Computed values

alpha-cristobalite GeO2 in P41212 by DFT (r2SCAN) => cell length a 4.982 angstrom, length of lattice vector c 7.101 angstrom [expt.: a = 4.99, c = 7.06 Å (α-cristobalite type)]